r2SCAN ΔSCF on r2SCAN+rVV10 geometries run on hydroxylated wurtzite ZnO(0001) surface with 5.6 OH per nm² in bridge sites, Sn atom (in C3H9Sn; bonded to 3 C, and to O of the surface) of the adsorbed product of the step O-H* + SnMe4 → O-SnMe3* + CH4, θ = 0.92 nm⁻² (remark: not checked against measurements; the slab has an unscreened polarization field; the product may have lower forms) finished: core-level Sn 3d5/2 binding-energy shift (relative to Sn bonded to 4 C in gaseous SnMe4) = -1.37 eV, initial-state part of the Sn 3d5/2 shift (relative to Sn bonded to 4 C in gaseous SnMe4) = -0.26 eV, final-state (screening) part of the Sn 3d5/2 shift (relative to Sn bonded to 4 C in gaseous SnMe4) = -1.11 eV
HSE06 on r2SCAN geometries run on amorphous InGaZnO4 (cooled at 3 K/ps), nearest metal to an H on metal at interstitial H (charge -1) (remark: such values missed their lab check, which had only other elements; a learned potential made the glass; most sites include a lasting rearrangement of the glass; most sites probably have a lower form) finished: size of the quadrupole coupling C_Q of ¹¹⁵In (mean over 8 sites where that is In) = 307 MHz, size of the quadrupole coupling C_Q of ¹¹⁵In (lowest of 8 sites where that is In) = 107 MHz, size of the quadrupole coupling C_Q of ¹¹⁵In (highest of 8 sites where that is In) = 491 MHz, scatter (1σ) of the size of the quadrupole coupling C_Q of ¹¹⁵In (over 8 sites where that is In) = 133 MHz, size of the quadrupole coupling C_Q of ¹¹⁵In (mean over the 3 sites where it's bonded to 4 O and 1 H) = 288 MHz, size of the quadrupole coupling C_Q of ¹¹⁵In (mean over the 4 sites where it's bonded to 5 O and 1 H) = 277 MHz
optB88-vdW//rev-vdW-DF2 run on step in which adsorbed CCHCH2CHC and adsorbed O react to give adsorbed CCHCHCHC and adsorbed OH on Pt(111) (remark: not checked against measurements) finished: reaction energy (each species adsorbed separately) = 0.04 eV
r2SCAN run on amorphous Ga-Zn oxide (Ga:Zn = 2:1), O atom (bonded to 2 Ga and 2 Zn; to 3 Ga without the defect; 2.67 Å from the defect) at interstitial H (charge -1; as H on metal; nearest metals Zn at 1.7 Å, Ga at 1.7 Å, Ga at 3.2 Å, Ga at 3.3 Å and Ga at 3.4 Å) (remark: such values missed their lab check; a learned potential made the glass; usually not the lowest form at this charge; includes a lasting rearrangement of the glass) finished: quadrupole coupling C_Q of ¹⁷O = 3.96 MHz, field-gradient asymmetry η = 0.30
HSE06 ΔSCF run on Al2O3 on GaN(0001), Ga atom (bonded to 1 O at 1.91 Å and 3 N at 1.93 to 1.94 Å; bonded to the added O; 1.7 Å into the GaN from the interface at the N face (000-1) of GaN) at an N dangling bond (backed by three Ga) with O in place of the N (charge 0; 1.2 Å into the GaN from the interface at the N face (000-1) of GaN) in a stack (remark: atoms' shifts narrowly missed their lab check; one small model of the interface; the glass has partly ordered) finished: core-level Ga 2p binding-energy shift (relative to the same atom without the defect) = 0.20 eV
LC-ωPBE-D3(BJ)/SMD//B3LYP-D4 run on aqueous H2O2 oxidation of Si–H in SiH2(SiH3)-H with HF present, a cluster model of Si, 3 extra waters included explicitly, relative to the preassociated etchant at 1 M, multistep oxidation path (remark: this method missed its lab check) finished: Gibbs energy barrier at 25 °C (largest rise from the reactants or any minimum reached first) = 153.6 kJ/mol, log10 of the Eyring rate per bond in s⁻¹ (25 °C, 1 mol/L of preassociated etchant) = -14.1
r2SCAN on HSE06 geometries run on monoclinic ZrO2, (Ca_Zr + Cl_O) complex, charge -2, spin 1/2, on the O site with 3 Zr at a mean 2.09 Å, about C1 symmetry, nucleus: Zr with 7 O at 2.07 to 2.29 Å, 3.11 Å from the atom with the most spin finished: net spin on the atom (in its Voronoi cell) = 0.186 electrons
HSE06-D3(BJ)//r2SCAN+rVV10 run on clean Ge(001)-(2×1), reaction AsCl3(g) → AsCl2* + Cl* (dissociative adsorption; the two halves go to the two atoms of one dimer) at whichever two nearby dimer atoms give the lowest path (bare Ge and bare Ge), surface supercell of 2.56 nm² (remark: r2SCAN+rVV10 missed its lab check on barriers) finished: activation barrier (from the adsorbed state) = 0.03 eV, transition-state energy (relative to the separated reactants) = -0.70 eV, reverse barrier = 2.00 eV, overall barrier (largest rise from any state to a later one) = 0.03 eV
ωB97M-V//ωB97X-D3(BJ) run on gas-phase ligand-exchange reaction Ti(CH3)Cl3 + AlH(CH3)2 → TiHCl3 + Al(CH3)3 (remark: not checked against measurements) finished: transition-state enthalpy at 298 K (relative to the separated reactants, singlet path, step 1 of 2) = -5.7 kJ/mol
ωB97M-V/SMD//B3LYP-D4 with no outer waters run on aqueous conversion of [WO(C2O4)(OH)(H2O)2] (distorted octahedral, doublet, ligand bound by 2 carboxyl O) to [WO(C2O4)(OH)(H2O)] (trigonal bipyramidal, doublet, ligand bound by 2 carboxyl O), balanced by liquid water; ligand, in any protonation state: oxalate (remark: not checked against measurements) finished: standard Gibbs energy change at 25 °C = 15.8 kJ/mol
optB88-vdW//rev-vdW-DF2 run on O2 on CH2CHCH2/Rh(211) at a precoverage of 2.8 CH2CHCH2/nm², A = 1.07 nm² (remark: the same calculation in rev-vdW-DF2 missed its lab check on clean surfaces; an adsorbed state may be short-lived; it may split as it lands) finished: change in adsorption energy from the clean surface (positive if weaker) = 0.24 eV
HSE06 run on AlN, (Mg_Al + O_N) complex, charge +1, spin 1/2, about Cs symmetry, nucleus: N with 4 Al at 1.88 to 1.90 Å, 2.92 Å from the atom with the most spin finished: isotropic ¹⁴N hyperfine coupling a = 2.17 MHz, axial ¹⁴N hyperfine coupling b (A∥ = a + 2b) = 3.33 MHz, quadrupole coupling eQVzz/h of ¹⁴N = 0.43 MHz, field-gradient asymmetry η = 0.08, net spin on the atom (in its Voronoi cell) = 0.059 electrons, net s spin on the atom (in its PAW sphere) = 0.002 electrons
r2SCAN run on bcc W Σ9 (114)[1-10] symmetrical tilt grain boundary containing S, interstitial solute, areal density 2.35 nm⁻² finished: shortest S-W distance = 2.33 Å, Bader charge of the S solute = -1.19 e, expansion normal to the boundary, relative to the clean one = 0.19 Å
HSE06 run on interfacial N dangling bond backed by three Ga, with F added, in SiO2 on the polar faces of GaN, interface 2 (SiO2 on N-polar GaN(000-1)), 1.1 Å into the GaN (remark: one site in one model; shallow levels aren't counted; a lower structure may be missing; the passivant doesn't stay bonded at the defect; the defect moves or rebonds away from this site) finished: stable charge with the Fermi level at the VBM of GaN = 0.00 e, stable charge with the Fermi level at the CBM of GaN = -2 e
ωB97X-D3(BJ) run on post-reaction complex of the ligand exchange NbH3F2 + AlH3 → NbH4F + AlH2F in the gas phase, spin singlet finished: H-Al Mayer bond order (additional bond between the two reactants) = 0.43, total Hirshfeld charge on the first reactant's atoms = -0.15 e
PBEsol run on Al0.75Sc0.25N (rock salt, NaCl type) with 2.08% of the cation sites and 2.08% of the N sites left vacant as compensating vacancies, relaxed lattice parameters and positions (zero stress), one Al35Sc12N47 SQS, no configurational averaging (remark: the same calculation in r2SCAN+rVV10 missed its lab check) finished: energy relative to the wurtzite phase = 41.7 meV per formula unit
transition-state theory on RPBE with PBEsol's prefactor run on isolated Rh atom adsorbed at the B-type ledge of Pd(111) (triangular microfacet geometry) (remark: the same calculation in r2SCAN+rVV10 missed its lab check on barriers; the adatom is metastable, as it's lower once it enters or rearranges the surface; the slab's magnetism may be an artefact) finished: rate per path of hopping on the terrace (25 °C) = 9.3e+10 s⁻¹
r2SCAN run on monoclinic HfO2 (P21/c), Sn on Hf's site next to interstitial H, net spin 1 μB at charge -2 and 0 μB at charge -3 (remark: one charge is never the lowest (negative U); the pair isn't bound at some charges; such values missed their lab check) finished: relaxation energy (charge -2, from the geometry of charge -3) = 1.17 eV, Huang Rhys factor (charge -2, from the geometry of charge -3) = 33, effective phonon energy (charge -2, along the -2/-3 configuration coordinate) = 30 meV, relaxation energy (charge -3, from the geometry of charge -2) = 1.07 eV, Huang Rhys factor (charge -3, from the geometry of charge -2) = 32, effective phonon energy (charge -3, along the -2/-3 configuration coordinate) = 28 meV
r2SCAN run on Eu-doped polar orthorhombic HfO2 (Pca2₁) with Eu on 6.25% of cation sites and charge-compensating vacancies on 1.56% of O sites, zero external stress, single Hf30Eu2O63 SQS cell, lowest-lying free (unconstrained) switching path found, 32-f.u. cell (remark: not checked against measurements) finished: switching barrier = 54.0 meV per formula unit
r2SCAN+rVV10 on r2SCAN geometries run on α-quartz SiO2(0001), bare and closed by Si–O–Si bridges, one impact of a neutral 50 eV Ar atom, incident along the normal, aimed at a point 0.1 Å from the highest Si atom, on a line that passes 1.57 Å from O at the top and 1.51 Å from O 0.1 Å below the top, slab at 0 K, at the moment of the greatest force on the projectile (remark: not checked against measurements; one trajectory, not a mean) finished: potential energy (relative to the slab at rest and the projectile far away) = 29.77 eV
RPBE//rev-vdW-DF2 run on NO on CO/Ir(111) at a precoverage of 7.8 CO/nm², A = 1.03 nm² (remark: the same calculation in rev-vdW-DF2 missed its lab check on clean surfaces) finished: adsorption energy (negative if bound) = -0.88 eV, change in adsorption energy from the clean surface (positive if weaker) = 0.67 eV
ωB97M-V//ωB97X-D3(BJ) run on the gas-phase addition MoO2Cl2 + GeH4 → Mo(GeH3O)(OH)Cl2 finished: Eckart tunneling factor at the highest transition state (100 °C, singlet path) = 1.7, Eckart tunneling factor at the highest transition state (200 °C, singlet path) = 1.4, Eckart tunneling factor at the highest transition state (300 °C, singlet path) = 1.3, Eckart tunneling factor at the highest transition state (400 °C, singlet path) = 1.2
DD-r2SCAN run on beta-Ga2O3 (C2/m), S on O's site next to Zn on Ga's site, in its lowest form at each charge (remark: not checked against measurements) finished: relaxation volume (charge +3, Fermi level at the valence band top) = 18.8 Å³, relaxation volume (charge +3, Fermi level at the conduction band bottom) = 40.4 Å³, slope of the formation energy with tensile biaxial strain in the (001) plane (charge +3, Fermi level at the valence band top) = -89 meV/%, slope of the formation energy with tensile strain under uniaxial stress along [100] (charge +3, Fermi level at the valence band top) = 78 meV/%
PBEsol run on perovskite BaTiO3 with 1 In for Ti and 1 interstitial H in 8 formula units, lowest arrangement found, stress-free, space group P1, pseudocubic axes a ≤ b ≤ c (remark: the same calculation in PBEsol on the r2SCAN+rVV10 structure missed its lab check) finished: optical permittivity along a = 5.66, optical permittivity along b = 5.48, optical permittivity along c = 5.36
LAK on r2SCAN geometries run on BP:Ge (F-43m, [Ge] = 1.3×10²¹ cm⁻³, 3.12% of the P sublattice), neutral dopants arranged periodically, fixed undoped r2SCAN cell, without spin-orbit interaction (remark: not checked against measurements) finished: Fermi level below the valence band edge = 0.328 eV, Fermi level below the conduction band edge = 1.966 eV
RPBE on rescaled r2SCAN geometries run on hexagonal WC (P-6m2, hexagonal), B_i center, B in its ground-state site, adjacent to 3 C, reference state: alpha-rhombohedral boron (remark: not checked against measurements) finished: solution energy (without zero-point energy) = 0.86 eV
r2SCAN+rVV10 with PBEsol's Born charges and ε∞ run on anatase TiO2 supercell of 16 formula units with 1 Lu and 1 Ta substituting for Ti, most stable arrangement found, zero stress, space-group symmetry Pm, ideal anatase cell axes ordered a ≤ b, clamped single domain, 0 K (remark: this method missed its lab check; the cell is polar, so this may be a frozen ferroelectric's response) finished: permittivity between fields of ±1 MV/cm (along b) = 69.7, polarization induced by 1 MV/cm (along b) = 6.08 μC/cm², energy density stored at 1 MV/cm (along b) = 2.89 J/cm³
transition-state theory on rev-vdW-DF2//r2SCAN+rVV10 run on clean Ge(001)-(2×1), reaction BH3(g) → BH2* + H* (dissociative adsorption; BH2 goes to the Ge atom and H to the Sn atom) at neighbouring atoms of two dimers in one row (bare Ge and bare Sn), surface supercell of 2.56 nm² (remark: r2SCAN+rVV10 missed its lab check on barriers) finished: log10 of the rate of crossing the barrier in s⁻¹ (from the gas at 1 Torr, per free site, 300 °C) = 4.9, log10 of the rate of crossing the barrier in s⁻¹ (from the gas at 1 Torr, per free site, 400 °C) = 4.6, log10 of the rate of crossing the barrier in s⁻¹ (from the gas at 1 Torr, per free site, 500 °C) = 4.3, log10 of the rate constant of crossing the barrier in s⁻¹ (from the adsorbed state, 300 °C) = 5.9, log10 of the rate constant of crossing the barrier in s⁻¹ (from the adsorbed state, 400 °C) = 7.0, log10 of the rate constant of crossing the barrier in s⁻¹ (from the adsorbed state, 500 °C) = 7.9
PBEsol run on Si(100)-(2×1):H with one H bonded to each Si of every dimer, band of the Hf-N stretch of N bonded to two C and Hf (mixed with the rock of CH3 bonded to C; skeletal bend at N bonded to two C and Hf; one mode per cell) at the reacting site after the step Si-H* + Hf(NEt2)4 → Si-Hf(NEt2)3* + HNEt2, simulation cell of 1.2 nm² (remark: the product may have lower forms) finished: harmonic wavenumber = 442 cm-1
LAK on r2SCAN geometries run on amorphous indium-zinc oxide (1:2 In:Zn), O atom (bonded to 2 In and 1 Zn at 1.91 to 2.12 Å), quenched sample no. 4, free of defects (remark: such values missed their lab check; a learned potential made the glass) finished: quadrupole coupling C_Q of ¹⁷O = 5.26 MHz
transition-state theory on PBEsol with r2SCAN+rVV10's prefactor run on single Ni atom adsorbed at a close-packed step of Cu(100) (remark: the same calculation in r2SCAN+rVV10 missed its lab check on barriers) finished: rate per path of descending the step by a hop (25 °C) = 3.6e-10 s⁻¹, rate per path of descending the step by a hop (100 °C) = 1e-05 s⁻¹, rate per path of descending the step by a hop (250 °C) = 1.2 s⁻¹, rate per path of descending the step by a hop (400 °C) = 760 s⁻¹
PBEsol run on layered hexagonal (held flat) GaN with Ca on 16.7% of the cation sites and Sn on 16.7% of the cation sites, stress-free, one quasi-random Ga32Ca8Sn8N48 cell (remark: not checked against measurements) finished: energy relative to the wurtzite phase = 295.5 meV per formula unit